First-principles data

Calculations on amorphous indium gallium zinc oxide (In:Ga:Zn = 2:3:1 in atomic ratio) with interstitial hydrogen (structure 6, 174 atoms per cell) with HISS + transition-state theory with r2SCAN prefactors (remark: a learned potential made the glass; the activation energy is too high, to judge by measurements) yield a log10 of the defect diffusion coefficient in cm²/s at 100 °C, with the Fermi level at the CBM and trapping at charge -1 of -24.3, a log10 of the defect diffusion coefficient in cm²/s at 200 °C, with the Fermi level at the CBM and trapping at charge -1 of -19.5, a log10 of the defect diffusion coefficient in cm²/s at 300 °C, with the Fermi level at the CBM and trapping at charge -1 of -16.3 and a log10 of the defect diffusion coefficient in cm²/s at 400 °C, with the Fermi level at the CBM and trapping at charge -1 of -14.1. Calculations on oxygen vacancy in amorphous Ga–Zn–O (Ga:Zn = 1:2) (mean of the samples) with HSE06 (relaxed in HSE06) + transition-state theory with r2SCAN prefactors (remark: a learned potential made the glass; not checked against measurements) yield a lg(D / cm² s⁻¹) at 100 °C for q = +2 of -21.5, a lg(D / cm² s⁻¹) at 200 °C for q = +2 of -17.1, a lg(D / cm² s⁻¹) at 300 °C for q = +2 of -14.3 and a lg(D / cm² s⁻¹) at 400 °C for q = +2 of -12.3. With HISS + transition-state theory with r2SCAN prefactors, we obtain for interstitial hydrogen in amorphous InGaZnO4 quenched at 270 K/ps (structure 6, 168 atoms per cell) (remark: a learned potential made the glass; the activation energy is too high, to judge by measurements) a lg(D / cm² s⁻¹) at 100 °C for q = +1 of -21.3, a lg(D / cm² s⁻¹) at 200 °C for q = +1 of -17.1, a lg(D / cm² s⁻¹) at 300 °C for q = +1 of -14.3 and a lg(D / cm² s⁻¹) at 400 °C for q = +1 of -12.5. Calculations on oxygen vacancy in amorphous In–Ga–O (In:Ga = 1:5) (mean of the samples) with HSE06 (relaxed in HSE06) + transition-state theory with r2SCAN prefactors (remark: a learned potential made the glass; not checked against measurements) yield a lg(D / cm² s⁻¹) at 100 °C for q = +2 of -22.4, a lg(D / cm² s⁻¹) at 200 °C for q = +2 of -18.0, a lg(D / cm² s⁻¹) at 300 °C for q = +2 of -15.1 and a lg(D / cm² s⁻¹) at 400 °C for q = +2 of -13.1. With HSE06 (relaxed in HSE06) + transition-state theory with r2SCAN prefactors, we obtain for H interstitial in an amorphous In-Ga mixed oxide (In:Ga = 1:1 by moles of metal) (structure 5, 180 atoms per cell) (remark: a learned potential made the glass; the activation energy is too high, to judge by measurements) a lg(D / cm² s⁻¹) at 100 °C for q = +1 of -19.0, a lg(D / cm² s⁻¹) at 200 °C for q = +1 of -15.1, a lg(D / cm² s⁻¹) at 300 °C for q = +1 of -12.5 and a lg(D / cm² s⁻¹) at 400 °C for q = +1 of -10.7. With HSE06 + transition-state theory with r2SCAN prefactors, we obtain for H interstitial in an amorphous Ga-Zn mixed oxide (Ga:Zn = 1:1 by moles of metal) (structure 1, 162 atoms per cell) (remark: a learned potential made the glass; the activation energy is too high, to judge by measurements) a lg(D / cm² s⁻¹) at 100 °C for q = +1 of -18.0, a lg(D / cm² s⁻¹) at 200 °C for q = +1 of -14.3, a lg(D / cm² s⁻¹) at 300 °C for q = +1 of -11.9 and a lg(D / cm² s⁻¹) at 400 °C for q = +1 of -10.2. Calculations on interstitial H in amorphous Ga-Zn oxide (Ga:Zn = 1:5) (150-atom sample no. 7) with DD-PBE0 + transition-state theory with r2SCAN prefactors (remark: a learned potential made the glass; the activation energy is too high, to judge by measurements) yield a lg(D / cm² s⁻¹) at 100 °C for q = +1 of -19.5, a lg(D / cm² s⁻¹) at 200 °C for q = +1 of -15.7, a lg(D / cm² s⁻¹) at 300 °C for q = +1 of -13.1 and a lg(D / cm² s⁻¹) at 400 °C for q = +1 of -11.3. With DD-PBE0 + transition-state theory with r2SCAN prefactors, we obtain for an O vacancy in amorphous In-Ga-Zn oxide (In:Ga:Zn = 4:2:3) (mean over samples) (remark: a learned potential made the glass; not checked against measurements) a log10 of the defect diffusion coefficient in cm²/s at 100 °C, with the Fermi level at the CBM and trapping at charge 0 of -22.3, a log10 of the defect diffusion coefficient in cm²/s at 200 °C, with the Fermi level at the CBM and trapping at charge 0 of -17.7, a log10 of the defect diffusion coefficient in cm²/s at 300 °C, with the Fermi level at the CBM and trapping at charge 0 of -14.7 and a log10 of the defect diffusion coefficient in cm²/s at 400 °C, with the Fermi level at the CBM and trapping at charge 0 of -12.6. Calculations on O-site vacancy in amorphous quaternary In–Ga–Zn–O, In:Ga:Zn = 3:1:1 (structure 5, 168 atoms per cell) with HSE06 (relaxed in HSE06) + transition-state theory with r2SCAN prefactors (remark: a learned potential made the glass; not checked against measurements; corrected for the glass's own relaxation) yield a lg(D / cm² s⁻¹) at 100 °C for q = +2 of -13.8, a lg(D / cm² s⁻¹) at 200 °C for q = +2 of -11.4, a lg(D / cm² s⁻¹) at 300 °C for q = +2 of -9.9 and a lg(D / cm² s⁻¹) at 400 °C for q = +2 of -8.8. Calculations on oxygen vacancy in amorphous Ga–Zn–O (Ga:Zn = 5:1) (structure 7, 174 atoms per cell) with HSE06 (relaxed in HSE06) + transition-state theory with r2SCAN prefactors (remark: a learned potential made the glass; not checked against measurements) yield a lg(D / cm² s⁻¹) at 100 °C for q = +2 of -19.5, a lg(D / cm² s⁻¹) at 200 °C for q = +2 of -15.8, a lg(D / cm² s⁻¹) at 300 °C for q = +2 of -13.4 and a lg(D / cm² s⁻¹) at 400 °C for q = +2 of -11.8. With HISS + transition-state theory with r2SCAN prefactors, we obtain for an O vacancy in amorphous In-Ga-Zn oxide (In:Ga:Zn = 1:2:1) (171-atom sample no. 1) (remark: a learned potential made the glass; not checked against measurements) a log10 of the defect diffusion coefficient in cm²/s at 100 °C, with the Fermi level at the CBM and trapping at charge 0 of -24.5, a log10 of the defect diffusion coefficient in cm²/s at 200 °C, with the Fermi level at the CBM and trapping at charge 0 of -19.3, a log10 of the defect diffusion coefficient in cm²/s at 300 °C, with the Fermi level at the CBM and trapping at charge 0 of -16.0 and a log10 of the defect diffusion coefficient in cm²/s at 400 °C, with the Fermi level at the CBM and trapping at charge 0 of -13.6. With HSE06 + transition-state theory with r2SCAN prefactors, we obtain for amorphous indium gallium zinc oxide (In:Ga:Zn = 3:1:2 in atomic ratio) with interstitial hydrogen (structure 1, 168 atoms per cell) (remark: a learned potential made the glass; the activation energy is too high, to judge by measurements) a lg(D / cm² s⁻¹) at 100 °C for q = +1 of -15.0, a lg(D / cm² s⁻¹) at 200 °C for q = +1 of -12.4, a lg(D / cm² s⁻¹) at 300 °C for q = +1 of -10.7 and a lg(D / cm² s⁻¹) at 400 °C for q = +1 of -9.5.